Relaxed structures from a DFT study of the reaction Ta-O-H* + SiH3(NiPr2) → Ta-O-SiH3* + HNiPr2 (next cycle's ligand exchange; following O-H* + TaCl5 → O-TaCl4* + HCl and then O-TaCl4* + H2O → O-TaCl3(OH)* + HCl and then O-TaCl3(OH)* + H2O → O-TaCl2(OH)2* + HCl and then O-TaCl2(OH)2* + H2O → O-TaCl(OH)3* + HCl and then O-TaCl(OH)3* + H2O → O-Ta(OH)4* + HCl; the grafted Ta is bonded to one O and one OH of the surface) on α-cristobalite SiO2(101) with 4.9 single silanols per nm²

They can include metastable forms, forms that only their symmetry keeps from distorting, and reference structures, such as a clean host or a free molecule. Many lattices were held, and may come from another functional. Learned potentials proposed many of the starting structures, and made any amorphous part.

A slab (6 C, 36 H, 1 N, 68 O, 33 Si and 1 Ta atoms), relaxed in r2SCAN+rVV10 with the first 40 atoms held:
145
Lattice="12.8567 0 0 -2.0524 12.6918 0 0 0 27.5" pbc="T T F"
H 7.08 2.814 6
H 3.353 5.987 6
H -0.375 9.16 6
H 8.755 12.333 6
H 1.73 0.184 6.474
H 10.859 3.357 6.474
H 7.132 6.53 6.474
H 3.405 9.703 6.474
O 5.86 1.102 7.332
O 2.133 4.275 7.332
O 11.262 7.448 7.332
O 7.535 10.621 7.332
Si 6.589 2.542 7.355
Si 2.862 5.715 7.355
Si -0.866 8.888 7.355
Si 8.264 12.061 7.355
Si 2.254 0.294 7.843
O 9.266 0.518 7.774
Si 11.383 3.467 7.843
O 5.539 3.691 7.774
Si 7.656 6.64 7.843
O 1.812 6.864 7.774
Si 3.929 9.813 7.843
O 10.942 10.037 7.774
O 0 2.816 7.898
O 9.129 5.989 7.898
O 5.402 9.162 7.898
O 1.675 12.335 7.898
Si 5.232 0.017 8.345
O 2.383 1.84 8.29
Si 1.505 3.19 8.345
O 11.512 5.013 8.29
Si 10.634 6.363 8.345
O 7.785 8.186 8.29
Si 6.907 9.536 8.345
O 4.058 11.358 8.29
O 7.806 2.577 8.414
O 4.078 5.75 8.414
O 0.351 8.923 8.414
O 9.48 12.096 8.414
Si 9.108 1.721 8.856
O 10.409 2.677 8.866
Si 5.377 4.891 8.853
O 6.679 5.85 8.865
Si 1.651 8.063 8.852
O 2.954 9.02 8.868
Si 10.781 11.239 8.854
O -0.773 12.194 8.867
O 5.217 0.663 9.821
O 1.541 3.862 9.804
O 10.667 7.013 9.82
O 6.904 10.169 9.834
O 5.189 4.307 10.349
O 1.452 7.464 10.339
O 8.941 1.163 10.368
O 10.587 10.669 10.357
O 0.093 2.181 11.196
Si 0.856 3.613 11.234
O 9.149 5.385 11.212
Si 9.971 6.781 11.248
Si 4.568 0.461 11.285
O 5.427 8.571 11.306
Si 6.242 9.972 11.291
O 1.738 11.732 11.315
O -0.198 4.803 11.534
O 3.563 1.679 11.618
O 8.973 8.009 11.567
O 5.256 11.205 11.627
Si 9.418 1.414 11.899
Si 5.646 4.54 11.886
Si 1.907 7.688 11.877
Si 11.072 10.892 11.889
O 3.376 7.071 12.143
O -0.325 10.267 12.145
O 10.888 0.817 12.183
O 7.12 3.937 12.159
O 5.78 6.119 12.215
O 2.031 9.256 12.219
O 9.519 2.986 12.256
O -1.67 12.46 12.254
O 5.781 0.516 12.353
Si 12.451 1.171 12.368
O 2.001 3.671 12.366
Si 8.66 4.348 12.366
O 11.113 6.77 12.397
Si 4.915 7.468 12.381
O 7.418 9.97 12.406
Si 1.229 10.646 12.414
Si -0.416 5.894 12.713
Si 8.747 9.109 12.734
Si 5.033 12.354 12.749
Si 3.307 2.795 12.778
O 0.848 6.897 12.816
O 10.007 10.119 12.846
O 8.369 0.642 12.864
O 4.591 3.79 12.85
O -0.121 1.89 13.805
O 8.9 5.064 13.818
O 5.103 8.063 13.894
O 1.505 11.228 13.883
H 0.806 1.864 14.108
H 9.812 5.019 14.144
O -0.751 5.112 14.107
O 8.454 8.347 14.149
O 2.899 2.127 14.184
H -0.424 4.204 14.185
H 8.664 7.402 14.179
H 6.012 8.242 14.174
O 4.741 11.595 14.163
H 3.531 1.489 14.638
H -0.959 8.442 14.721
H 3.865 9.014 14.84
H 5.027 11.933 15.029
H -0.829 11.704 15.091
H 10.35 12.271 15.095
O 4.554 0.516 15.344
O 3.155 9.461 15.334
H -0.036 7.124 15.44
H 0.648 8.745 15.417
H 10.54 9.797 15.407
C -0.279 8.183 15.54
Ta 2.501 11.219 15.562
C -1.724 11.819 15.708
H 5.118 0.98 15.971
H 8.552 10.95 16.156
H 9.947 7.784 16.325
C 10.65 10.482 16.251
H -1.492 12.517 16.519
O 4.054 11.717 16.711
O 1.162 10.923 16.769
C -0.915 8.416 16.903
H 0.192 10.5 16.863
C 9.279 10.629 16.907
H 10.976 6.493 16.954
C 10.702 7.544 17.079
N -1.172 9.873 17.153
H 4.446 10.997 17.214
H 8.926 9.69 17.337
H -0.177 8.125 17.663
H 9.291 11.391 17.694
H 10.252 7.662 18.068
Si -1.216 10.306 18.861
H -1.307 11.778 18.966
H 0.053 9.815 19.439
H 10.508 9.699 19.605

A slab (21 H, 68 O, 33 Si and 1 Ta atoms), relaxed in r2SCAN+rVV10 with the first 40 atoms held:
123
Lattice="12.8567 0 0 -2.0524 12.6918 0 0 0 27.5" pbc="T T F"
H 7.08 2.814 6
H 3.353 5.987 6
H -0.375 9.16 6
H 8.755 12.333 6
H 1.73 0.184 6.474
H 10.859 3.357 6.474
H 7.132 6.53 6.474
H 3.405 9.703 6.474
O 5.86 1.102 7.332
O 2.133 4.275 7.332
O 11.262 7.448 7.332
O 7.535 10.621 7.332
Si 6.589 2.542 7.355
Si 2.862 5.715 7.355
Si -0.866 8.888 7.355
Si 8.264 12.061 7.355
Si 2.254 0.295 7.843
O 9.267 0.518 7.773
Si 11.383 3.467 7.843
O 5.539 3.691 7.773
Si 7.656 6.64 7.843
O 1.812 6.864 7.773
Si 3.929 9.813 7.843
O 10.941 10.037 7.773
O 0 2.816 7.898
O 9.129 5.989 7.898
O 5.402 9.162 7.898
O 1.675 12.335 7.898
Si 5.232 0.017 8.345
O 2.383 1.84 8.29
Si 1.505 3.19 8.345
O 11.512 5.013 8.29
Si 10.634 6.363 8.345
O 7.785 8.186 8.29
Si 6.907 9.536 8.345
O 4.058 11.358 8.29
O 7.806 2.577 8.414
O 4.078 5.75 8.414
O 0.351 8.923 8.414
O 9.481 12.096 8.414
Si 9.108 1.721 8.854
O 10.408 2.677 8.866
Si 5.378 4.89 8.851
O 6.678 5.85 8.865
Si 1.652 8.062 8.851
O 2.953 9.021 8.866
Si 10.782 11.238 8.855
O -0.774 12.194 8.865
O 5.227 0.688 9.81
O 1.521 3.847 9.814
O 10.659 7.015 9.819
O 6.893 10.183 9.828
O 5.195 4.294 10.342
O 1.473 7.447 10.335
O 8.94 1.153 10.363
O 10.594 10.662 10.355
O 0.07 2.201 11.249
O 9.16 5.388 11.226
O 1.707 11.753 11.237
Si 4.545 0.477 11.254
Si 0.849 3.624 11.258
Si 9.969 6.792 11.253
O 5.438 8.571 11.3
Si 6.24 9.978 11.286
O 3.549 1.695 11.602
O -0.178 4.835 11.571
O 8.964 8.016 11.57
O 5.233 11.194 11.639
Si 9.418 1.404 11.894
Si 5.659 4.531 11.876
Si 1.925 7.707 11.87
Si 11.075 10.886 11.889
O 2.057 9.286 12.149
O -0.313 10.275 12.146
O 10.878 0.796 12.191
O 9.525 2.976 12.242
O 7.131 3.929 12.152
O 5.789 6.112 12.189
O 3.39 7.094 12.174
O -1.67 12.455 12.246
O 5.742 0.504 12.344
Si 12.439 1.156 12.397
O 2.004 3.677 12.383
Si 8.672 4.34 12.37
O 11.116 6.802 12.396
Si 4.94 7.465 12.378
O 7.422 10.003 12.39
Si 1.244 10.666 12.354
Si -0.407 5.945 12.732
Si 8.738 9.124 12.732
Si 5.008 12.368 12.728
Si 3.314 2.801 12.776
O 4.603 3.787 12.845
O 0.854 6.956 12.825
O 10.015 10.11 12.844
O 8.348 0.641 12.853
O 8.911 5.028 13.831
O 1.598 11.271 13.8
O -0.143 1.823 13.857
O 5.19 8.048 13.889
O -0.753 5.21 14.145
H 6.117 8.166 14.149
O 8.367 8.377 14.136
H 0.783 1.804 14.157
O 2.93 2.123 14.184
H 9.824 4.994 14.154
O 4.685 11.676 14.19
H -0.339 4.355 14.317
H 8.726 7.491 14.272
H 3.563 1.5 14.639
H 3.978 8.963 14.783
H 5.213 11.913 14.964
O 3.249 9.458 15.204
O 4.582 0.492 15.409
H -0.687 9.438 15.379
Ta 2.6 11.199 15.472
H 5.146 0.949 16.042
H -1.279 11.612 16.276
Si -0.469 10.391 16.495
O 1.125 10.805 16.562
O 3.993 11.6 16.809
H 4.406 10.856 17.258
H -0.839 9.761 17.781

A slab (21 H, 68 O, 33 Si and 1 Ta atoms), relaxed in r2SCAN+rVV10 with the first 40 atoms held:
123
Lattice="12.8567 0 0 -2.0524 12.6918 0 0 0 27.5" pbc="T T F"
H 7.08 2.814 6
H 3.353 5.987 6
H -0.375 9.16 6
H 8.755 12.333 6
H 1.73 0.184 6.474
H 10.859 3.357 6.474
H 7.132 6.53 6.474
H 3.405 9.703 6.474
O 5.86 1.102 7.332
O 2.133 4.275 7.332
O 11.262 7.448 7.332
O 7.535 10.621 7.332
Si 6.589 2.542 7.355
Si 2.862 5.715 7.355
Si -0.866 8.888 7.355
Si 8.264 12.061 7.355
Si 2.254 0.295 7.843
O 9.267 0.518 7.773
Si 11.383 3.467 7.843
O 5.539 3.691 7.773
Si 7.656 6.64 7.843
O 1.812 6.864 7.773
Si 3.929 9.813 7.843
O 10.941 10.037 7.773
O 0 2.816 7.898
O 9.129 5.989 7.898
O 5.402 9.162 7.898
O 1.675 12.335 7.898
Si 5.232 0.017 8.345
O 2.383 1.84 8.29
Si 1.505 3.19 8.345
O 11.512 5.013 8.29
Si 10.634 6.363 8.345
O 7.785 8.186 8.29
Si 6.907 9.536 8.345
O 4.058 11.358 8.29
O 7.806 2.577 8.414
O 4.078 5.75 8.414
O 0.351 8.923 8.414
O 9.481 12.096 8.414
Si 9.108 1.72 8.854
O 10.408 2.678 8.866
Si 5.378 4.89 8.852
O 6.679 5.85 8.865
Si 1.651 8.062 8.851
O 2.953 9.021 8.866
Si 10.782 11.238 8.854
O -0.775 12.195 8.865
O 5.232 0.69 9.809
O 1.519 3.846 9.815
O 10.658 7.014 9.82
O 6.893 10.182 9.828
O 5.194 4.296 10.344
O 1.471 7.448 10.334
O 8.942 1.149 10.362
O 10.594 10.658 10.353
O 9.163 5.385 11.231
O 1.713 11.748 11.223
Si 4.549 0.473 11.252
O 0.068 2.202 11.253
Si 0.849 3.623 11.26
Si 9.971 6.789 11.256
O 5.449 8.562 11.303
Si 6.245 9.972 11.288
O 3.55 1.688 11.603
O -0.175 4.835 11.576
O 8.965 8.012 11.577
O 5.232 11.183 11.646
Si 9.421 1.398 11.893
Si 5.661 4.526 11.878
Si 1.928 7.706 11.868
Si 11.081 10.884 11.885
O 7.134 3.923 12.148
O 2.065 9.284 12.148
O -0.306 10.273 12.138
O 10.881 0.789 12.191
O 9.528 2.969 12.241
O 5.792 6.105 12.2
O 3.393 7.089 12.165
O -1.664 12.453 12.237
O 5.744 0.496 12.344
Si 1.251 10.664 12.344
Si 12.442 1.151 12.398
O 2.009 3.674 12.381
Si 8.674 4.333 12.371
O 11.119 6.801 12.397
Si 4.942 7.459 12.379
O 7.429 10.004 12.39
Si -0.403 5.947 12.736
Si 8.744 9.125 12.735
Si 5.01 12.361 12.73
Si 3.315 2.796 12.776
O 4.607 3.778 12.845
O 0.858 6.957 12.825
O 10.023 10.109 12.843
O 8.351 0.633 12.851
O 8.91 5.015 13.835
O 1.607 11.28 13.785
O -0.139 1.809 13.861
O 5.179 8.047 13.89
O 8.374 8.389 14.145
H 0.787 1.788 14.161
O 2.929 2.118 14.183
H 9.823 4.983 14.158
O -0.747 5.216 14.151
H 6.104 8.165 14.158
O 4.69 11.678 14.199
H -0.322 4.369 14.332
H 8.74 7.508 14.291
H 3.566 1.497 14.639
H 3.964 8.968 14.79
H 5.233 11.914 14.961
O 3.24 9.468 15.212
H -0.721 9.487 15.305
O 4.598 0.507 15.392
Ta 2.598 11.213 15.468
H -1.107 11.854 15.666
H 5.148 0.963 16.038
Si -0.53 10.616 16.246
O 1.084 10.84 16.515
O 3.958 11.605 16.834
H 4.36 10.865 17.299
H -1.179 10.313 17.539

A slab (21 H, 68 O, 33 Si and 1 Ta atoms), relaxed in r2SCAN+rVV10 with the first 40 atoms held:
123
Lattice="12.8567 0 0 -2.0524 12.6918 0 0 0 27.5" pbc="T T F"
H 7.08 2.814 6
H 3.353 5.987 6
H -0.375 9.16 6
H 8.755 12.333 6
H 1.73 0.184 6.474
H 10.859 3.357 6.474
H 7.132 6.53 6.474
H 3.405 9.703 6.474
O 5.86 1.102 7.332
O 2.133 4.275 7.332
O 11.262 7.448 7.332
O 7.535 10.621 7.332
Si 6.589 2.542 7.355
Si 2.862 5.715 7.355
Si -0.866 8.888 7.355
Si 8.264 12.061 7.355
Si 2.254 0.295 7.843
O 9.267 0.518 7.773
Si 11.383 3.467 7.843
O 5.539 3.691 7.773
Si 7.656 6.64 7.843
O 1.812 6.864 7.773
Si 3.929 9.813 7.843
O 10.941 10.037 7.773
O 0 2.816 7.898
O 9.129 5.989 7.898
O 5.402 9.162 7.898
O 1.675 12.335 7.898
Si 5.232 0.017 8.345
O 2.383 1.84 8.29
Si 1.505 3.19 8.345
O 11.512 5.013 8.29
Si 10.634 6.363 8.345
O 7.785 8.186 8.29
Si 6.907 9.536 8.345
O 4.058 11.358 8.29
O 7.806 2.577 8.414
O 4.078 5.75 8.414
O 0.351 8.923 8.414
O 9.481 12.096 8.414
Si 9.108 1.72 8.854
O 10.408 2.678 8.865
Si 5.378 4.89 8.852
O 6.678 5.851 8.865
Si 1.652 8.063 8.852
O 2.953 9.022 8.866
Si 10.782 11.237 8.855
O -0.775 12.195 8.865
O 5.224 0.684 9.811
O 1.52 3.848 9.814
O 10.657 7.017 9.819
O 6.894 10.183 9.827
O 5.195 4.297 10.344
O 1.473 7.453 10.337
O 8.943 1.151 10.363
O 10.598 10.658 10.353
O 9.154 5.394 11.228
Si 4.545 0.483 11.258
O 0.065 2.21 11.255
Si 0.846 3.631 11.258
Si 9.965 6.797 11.253
O 5.432 8.578 11.302
Si 6.237 9.983 11.284
O 1.703 11.761 11.257
O 3.552 1.706 11.598
O -0.177 4.845 11.568
O 8.961 8.023 11.569
O 5.232 11.204 11.628
Si 9.42 1.406 11.894
Si 5.658 4.538 11.878
Si 1.924 7.713 11.872
Si 11.076 10.887 11.888
O 10.879 0.799 12.197
O 9.524 2.979 12.236
O 7.129 3.935 12.158
O 5.789 6.119 12.188
O 3.388 7.097 12.176
O 2.058 9.291 12.156
O -0.314 10.276 12.154
O -1.668 12.458 12.233
O 5.745 0.515 12.344
Si 12.441 1.157 12.399
O 2.002 3.684 12.384
Si 8.672 4.343 12.371
O 11.112 6.807 12.394
Si 4.938 7.471 12.38
O 7.418 10.009 12.389
Si 1.242 10.668 12.369
Si -0.41 5.953 12.73
Si 8.734 9.131 12.731
Si 5.009 12.372 12.723
Si 3.313 2.81 12.774
O 4.601 3.797 12.847
O 0.851 6.963 12.826
O 10.011 10.117 12.841
O 8.349 0.644 12.853
O 8.915 5.024 13.834
O 1.593 11.263 13.821
O -0.131 1.81 13.862
O 5.185 8.054 13.891
O -0.761 5.218 14.142
O 8.363 8.386 14.135
H 0.799 1.803 14.15
O 2.932 2.126 14.18
H 9.83 4.989 14.154
H 6.112 8.174 14.152
O 4.686 11.669 14.178
H -0.313 4.388 14.341
H 8.727 7.504 14.278
H 3.571 1.506 14.632
H 3.978 8.971 14.803
H 5.2 11.908 14.962
O 3.257 9.465 15.237
O 4.598 0.505 15.392
H -0.914 9.905 15.476
Ta 2.613 11.212 15.481
H 5.179 0.971 16.001
O 1.168 10.842 16.613
Si -0.445 10.537 16.731
O 4.043 11.635 16.779
H -1.166 11.81 16.955
H 4.458 10.898 17.235
H -0.668 9.629 17.878

A slab (21 H, 68 O, 33 Si and 1 Ta atoms), relaxed in r2SCAN+rVV10 with the first 40 atoms held:
123
Lattice="12.8567 0 0 -2.0524 12.6918 0 0 0 27.5" pbc="T T F"
H 7.08 2.814 6
H 3.353 5.987 6
H -0.375 9.16 6
H 8.755 12.333 6
H 1.73 0.184 6.474
H 10.859 3.357 6.474
H 7.132 6.53 6.474
H 3.405 9.703 6.474
O 5.86 1.102 7.332
O 2.133 4.275 7.332
O 11.262 7.448 7.332
O 7.535 10.621 7.332
Si 6.589 2.542 7.355
Si 2.862 5.715 7.355
Si -0.866 8.888 7.355
Si 8.264 12.061 7.355
Si 2.254 0.294 7.843
O 9.266 0.518 7.774
Si 11.383 3.467 7.843
O 5.539 3.691 7.774
Si 7.656 6.64 7.843
O 1.812 6.864 7.774
Si 3.929 9.813 7.843
O 10.942 10.037 7.774
O 0 2.816 7.898
O 9.129 5.989 7.898
O 5.402 9.162 7.898
O 1.675 12.335 7.898
Si 5.232 0.017 8.345
O 2.383 1.84 8.29
Si 1.505 3.19 8.345
O 11.512 5.013 8.29
Si 10.634 6.363 8.345
O 7.785 8.186 8.29
Si 6.907 9.536 8.345
O 4.058 11.358 8.29
O 7.806 2.577 8.414
O 4.078 5.75 8.414
O 0.351 8.923 8.414
O 9.48 12.096 8.414
Si 9.107 1.72 8.854
O 10.408 2.677 8.866
Si 5.378 4.89 8.852
O 6.678 5.851 8.866
Si 1.652 8.063 8.851
O 2.954 9.022 8.867
Si 10.782 11.238 8.854
O -0.775 12.195 8.866
O 5.233 0.694 9.807
O 1.517 3.846 9.817
O 10.655 7.014 9.821
O 6.896 10.187 9.826
O 5.193 4.296 10.343
O 1.476 7.449 10.334
O 10.598 10.651 10.349
O 8.94 1.144 10.36
O 9.163 5.395 11.244
O 1.706 11.762 11.223
Si 4.549 0.483 11.25
O 0.059 2.221 11.268
Si 0.85 3.636 11.266
Si 9.971 6.798 11.261
O 5.452 8.57 11.301
Si 6.246 9.981 11.286
O 3.554 1.701 11.599
O -0.163 4.857 11.584
O 8.969 8.024 11.582
O 5.233 11.192 11.638
Si 9.423 1.396 11.889
Si 5.664 4.53 11.876
Si 1.937 7.719 11.864
Si 11.087 10.888 11.879
O 7.136 3.923 12.145
O 2.077 9.299 12.13
O -0.303 10.274 12.139
O 10.882 0.782 12.185
O 9.533 2.969 12.226
O 5.797 6.11 12.19
O 3.399 7.099 12.167
O -1.654 12.461 12.21
O 5.744 0.503 12.342
Si 1.253 10.672 12.34
Si 12.441 1.15 12.397
O 2.011 3.682 12.387
Si 8.677 4.33 12.373
O 11.121 6.815 12.4
Si 4.95 7.465 12.377
O 7.429 10.015 12.389
Si -0.396 5.971 12.74
Si 8.746 9.142 12.736
Si 5.011 12.367 12.726
Si 3.319 2.804 12.777
O 4.61 3.789 12.847
O 0.864 6.983 12.828
O 10.027 10.124 12.842
O 8.352 0.639 12.851
O 8.91 4.988 13.847
O 1.609 11.28 13.784
O -0.144 1.776 13.872
O 5.193 8.048 13.889
H 0.782 1.764 14.167
O 2.94 2.123 14.184
H 9.82 4.949 14.175
O -0.74 5.258 14.163
H 6.118 8.16 14.157
O 8.372 8.42 14.151
O 4.689 11.679 14.191
H 8.799 7.578 14.348
H -0.237 4.474 14.409
H 3.575 1.502 14.638
H 3.975 8.964 14.777
H 5.236 11.904 14.955
O 3.244 9.46 15.194
O 4.597 0.495 15.407
H -0.663 9.276 15.467
Ta 2.601 11.203 15.464
H -1.143 11.648 15.595
H 5.158 0.946 16.046
Si -0.51 10.501 16.288
O 1.094 10.814 16.516
O 3.972 11.586 16.824
H 4.384 10.839 17.269
H -1.133 10.303 17.615

A slab (21 H, 68 O, 33 Si and 1 Ta atoms), relaxed in r2SCAN+rVV10 with the first 40 atoms held:
123
Lattice="12.8567 0 0 -2.0524 12.6918 0 0 0 27.5" pbc="T T F"
H 7.08 2.814 6
H 3.353 5.987 6
H -0.375 9.16 6
H 8.755 12.333 6
H 1.73 0.184 6.474
H 10.859 3.357 6.474
H 7.132 6.53 6.474
H 3.405 9.703 6.474
O 5.86 1.102 7.332
O 2.133 4.275 7.332
O 11.262 7.448 7.332
O 7.535 10.621 7.332
Si 6.589 2.542 7.355
Si 2.862 5.715 7.355
Si -0.866 8.888 7.355
Si 8.264 12.061 7.355
Si 2.254 0.295 7.843
O 9.267 0.518 7.773
Si 11.383 3.467 7.843
O 5.539 3.691 7.773
Si 7.656 6.64 7.843
O 1.812 6.864 7.773
Si 3.929 9.813 7.843
O 10.941 10.037 7.773
O 0 2.816 7.898
O 9.129 5.989 7.898
O 5.402 9.162 7.898
O 1.675 12.335 7.898
Si 5.232 0.017 8.345
O 2.383 1.84 8.29
Si 1.505 3.19 8.345
O 11.512 5.013 8.29
Si 10.634 6.363 8.345
O 7.785 8.186 8.29
Si 6.907 9.536 8.345
O 4.058 11.358 8.29
O 7.806 2.577 8.414
O 4.078 5.75 8.414
O 0.351 8.923 8.414
O 9.481 12.096 8.414
Si 9.108 1.72 8.853
O 10.407 2.678 8.865
Si 5.378 4.89 8.852
O 6.678 5.851 8.865
Si 1.651 8.062 8.851
O 2.953 9.021 8.866
Si 10.782 11.237 8.855
O -0.774 12.195 8.865
O 5.228 0.688 9.809
O 1.522 3.849 9.814
O 10.657 7.015 9.82
O 6.892 10.186 9.827
O 5.197 4.296 10.344
O 1.472 7.45 10.336
O 8.942 1.147 10.361
O 10.6 10.658 10.355
O 9.156 5.397 11.238
O 1.71 11.756 11.243
Si 4.547 0.481 11.255
O 0.064 2.212 11.251
Si 0.849 3.632 11.258
Si 9.969 6.799 11.257
O 5.443 8.572 11.303
Si 6.24 9.982 11.286
O 3.551 1.699 11.6
O -0.173 4.846 11.569
O 8.968 8.027 11.573
O 5.23 11.195 11.64
Si 9.423 1.403 11.889
Si 5.661 4.532 11.878
Si 1.927 7.709 11.87
Si 11.081 10.891 11.888
O 2.062 9.288 12.149
O 10.882 0.794 12.19
O 9.529 2.976 12.228
O 7.132 3.929 12.156
O 5.792 6.113 12.19
O 3.392 7.094 12.17
O -0.309 10.279 12.156
O -1.661 12.463 12.229
O 5.746 0.511 12.343
Si 12.442 1.159 12.395
O 2.005 3.68 12.382
Si 8.675 4.338 12.373
O 11.119 6.811 12.396
Si 4.942 7.466 12.378
O 7.425 10.014 12.387
Si 1.25 10.667 12.358
Si -0.405 5.953 12.732
Si 8.74 9.137 12.732
Si 5.011 12.372 12.727
Si 3.314 2.804 12.775
O 4.604 3.79 12.846
O 0.857 6.96 12.828
O 10.019 10.121 12.845
O 8.352 0.643 12.85
O 8.917 5.006 13.842
O 1.608 11.268 13.805
O -0.137 1.815 13.858
O 5.186 8.049 13.89
O -0.758 5.214 14.142
O 8.362 8.399 14.138
H 0.789 1.802 14.154
O 2.93 2.124 14.182
H 9.833 4.977 14.157
H 6.112 8.169 14.153
O 4.692 11.684 14.193
H -0.321 4.374 14.329
H 8.753 7.533 14.304
H 3.563 1.499 14.637
H 3.983 8.971 14.793
H 5.215 11.94 14.964
O 3.266 9.473 15.226
O 4.589 0.506 15.398
Ta 2.612 11.212 15.477
H -0.562 9.135 15.637
H -1.208 11.469 15.744
H 5.135 0.971 16.04
Si -0.457 10.387 16.424
O 1.128 10.822 16.56
O 3.997 11.627 16.816
H 4.418 10.891 17.269
H -0.989 10.177 17.788
